Compound & Case & Functional & Remark & Result \\
\hline
H interstitial in an amorphous In-Zn mixed oxide (In:Zn = 1:5 by moles of metal) & 150-atom sample no. 6, Fermi level at the conduction band minimum, against ½H2 & hybrid DFT (HSE06) & a learned potential made the glass; not checked against measurements & formation energy of the most favorable site in the +1 charge state -1.01 eV; formation energy of the charge -1 defect at its most stable site, with only hydrides counted in the -1 state 0.57 eV \\
O vacancy in a-InGaZnO4 (quench rate 270 K/ps) & 168-atom sample no. 8, Fermi level at the conduction band minimum, against ½O2 & hybrid DFT (HSE06) & a learned potential made the glass; not checked against measurements; corrected for the glass's own relaxation & formation energy of the most favorable site in the +2 charge state 2.44 eV \\
H interstitial in amorphous In-Ga-Zn-O (In:Ga:Zn = 1:1:2) & 162-atom sample no. 2, Fermi level at the conduction band minimum, against ½H2 & hybrid DFT (HSE06) & a learned potential made the glass; not checked against measurements; includes a lasting rearrangement of the glass & energy of formation at the most favourable site as a hydroxyl group with two neighbouring trapped electrons (charge -1) -0.56 eV \\
interstitial H in amorphous In-Ga-Zn oxide (In:Ga:Zn = 1:2:1) & 171-atom sample no. 8, Fermi level at the conduction band minimum, against ½H2 & HISS & a learned potential made the glass; not checked against measurements; includes a lasting rearrangement of the glass & energy of formation at the most favourable site as a hydroxyl group with two neighbouring trapped electrons (charge -1) -1.09 eV \\